Simulation summary

We ran GGA-PBEsol on a neutral P interstitial in CaCuP (P63/mmc) (24-atom cell) and found that its density of states N(E) averaged over approximately EF ± 0.4 eV is 0.271 states/eV per atom.
We ran GGA-PBEsol on Ba2TiTaO6 (No. 123) and found that its density of states N(E) averaged over approximately EF ± 0.4 eV is 0.218 states/eV per atom.